First-principles data

DFT-r2SCAN predicts that AgGeBi [#156] (on the lattice of AuGeBi) has a mean density of states in a window of roughly ±0.2 eV centred on EF of 0.396 states/eV per atom and an average electron speed at the Fermi level of 9.296 10⁵ m/s.
DFT (LDA) predicts that Mg2NiAg [#225] (on the lattice of Mg2PtAg) has a mean density of states in a window of roughly ±0.2 eV centred on EF of 0.428 states/eV per atom, an average electron speed at the Fermi level of 7.981 10⁵ m/s and a max. atomic spin moment ms of 0.000 μ_B.
r²SCAN+SOC predicts that SrCo2B2N [#139] (at 5 GPa) has a mean density of states in a window of roughly ±0.2 eV centred on EF of 0.707 states/eV per atom.
AM05+SOC gives TaZnAl2 [#139] a mean density of states in a window of roughly ±0.2 eV centred on EF of 0.393 states/eV per atom and an average electron speed at the Fermi level of 4.728 10⁵ m/s.
DFT-HSE06 gives BaAg4Sb2 [#166] a mean density of states in a window of roughly ±0.2 eV centred on EF of 0.102 states/eV per atom, a Hill shear modulus of 17.35 GPa, a Hill-averaged Young's modulus of 46.83 GPa, a C11 of 106.4 GPa, a C12 of 43.57 GPa and a C13 of 24.10 GPa.
DFT-PBEsol gives NbTa2Mo [F-43m] a mean density of states in a window of roughly ±0.2 eV centred on EF of 1.060 states/eV per atom, an average electron speed at the Fermi level of 6.010 10⁵ m/s, an isotropically averaged Drude plasma energy of 8.519 eV and a ρ × λ (directional average) of 4.891 10⁻¹⁶ Ω m².
r²SCAN+rVV10 gives Ti2AlN [P63/mmc] (+3.38% shear strain between [0001] and [11-20]) a mean density of states in a window of roughly ±0.2 eV centred on EF of 0.442 states/eV per atom, a strain energy per atom of 6.606 meV atom⁻¹ and a stress in shear of 4.800 GPa.
DFT-HSE06 predicts that Sr2CuIn3 [#8] has a mean density of states in a window of roughly ±0.2 eV centred on EF of 0.423 states/eV per atom.
DFT-PBEsol gives VPdNi2Ge2 [#99] (at 15 GPa) a mean density of states in a window of roughly ±0.2 eV centred on EF of 0.852 states/eV per atom.
DFT-HSE06 predicts that NiCuIn [#216] has a mean density of states in a window of roughly ±0.2 eV centred on EF of 0.398 states/eV per atom, an average electron speed at the Fermi level of 9.619 10⁵ m/s, a Hill shear modulus of 10.69 GPa, a Hill-averaged Young's modulus of 30.91 GPa, a C11 of 113.1 GPa and a C12 of 85.95 GPa.
DFT-PBEsol gives LaYAl2In2 [#164] a mean density of states in a window of roughly ±0.2 eV centred on EF of 0.508 states/eV per atom, a Hill shear modulus of 47.34 GPa, a Hill-averaged Young's modulus of 115.6 GPa, a C11 of 140.5 GPa, a C12 of 38.98 GPa and a C13 of 48.75 GPa.
DFT-PBEsol predicts that SrCaZnGa [F-43m] has a mean density of states in a window of roughly ±0.2 eV centred on EF of 0.654 states/eV per atom, a Hill shear modulus of 22.66 GPa, a Hill-averaged Young's modulus of 56.06 GPa, a C11 of 53.16 GPa, a C12 of 26.72 GPa and a C44 of 32.51 GPa.
TPSS gives Y2SnAlC [P4/mmm] a mean density of states in a window of roughly ±0.2 eV centred on EF of 0.504 states/eV per atom.
DFT-r2SCAN gives SrMn2H6 [P6/mmm] a mean density of states in a window of roughly ±0.2 eV centred on EF of 0.223 states/eV per atom and a DOS spin polarization near EF of -65.79 %.
BEEF-vdW predicts that FeCuN [#129] has a mean density of states in a window of roughly ±0.2 eV centred on EF of 0.799 states/eV per atom, a DOS spin polarization near EF of -46.09 % and a max. atomic spin moment ms of 1.998 μ_B.
DFT-r2SCAN gives WAlO4 [#65] (+1% biaxial strain in the (001) plane) a mean density of states in a window of roughly ±0.2 eV centred on EF of 0.166 states/eV per atom, a strain energy per atom of 3.295 meV atom⁻¹ and an avg. in-plane stress (+ = tension) of 5.213 GPa.
AM05 gives TaRhCoCu [#216] a mean density of states in a window of roughly ±0.2 eV centred on EF of 0.296 states/eV per atom and an average electron speed at the Fermi level of 4.139 10⁵ m/s.
LAK gives WH [#194] (-1.5% biaxial strain in the (0001) plane) a mean density of states in a window of roughly ±0.2 eV centred on EF of 0.327 states/eV per atom, an average electron speed at the Fermi level of 4.949 10⁵ m/s, a strain energy per atom of 8.045 meV atom⁻¹ and an avg. in-plane stress (+ = tension) of -8.368 GPa.
HISS predicts that La2Rh4NiPdB2 [#139] has a mean density of states in a window of roughly ±0.2 eV centred on EF of 0.115 states/eV per atom.
DFT-PBEsol gives Mg4CuSi [#97] a mean density of states in a window of roughly ±0.2 eV centred on EF of 0.359 states/eV per atom, an isotropically averaged Drude plasma energy of 5.579 eV, a bare in-plane plasma frequency ωp,ab of 5.291 eV, a c-axis Drude plasma frequency of 6.114 eV, a ρ × λ (directional average) of 13.19 10⁻¹⁶ Ω m² and a product of resistivity and electron mean free path in the ab plane of 14.18 10⁻¹⁶ Ω m².
LAK predicts that Hf4CO3 [#123] (on the lattice of Hf4CN3) has a mean density of states in a window of roughly ±0.2 eV centred on EF of 0.393 states/eV per atom.
SOGGA predicts that Pt3Cu [#194] has a mean density of states in a window of roughly ±0.2 eV centred on EF of 0.915 states/eV per atom.
DFT (LDA) predicts that Rb2AlF6 [#164] has a mean density of states in a window of roughly ±0.2 eV centred on EF of 1.601 states/eV per atom.
DFT-r2SCAN gives In4NAs3 [#38] (-1.5% biaxial strain in the (001) plane) a mean density of states in a window of roughly ±0.2 eV centred on EF of 0.120 states/eV per atom, a strain energy per atom of 2.709 meV atom⁻¹ and an avg. in-plane stress (+ = tension) of -1.190 GPa.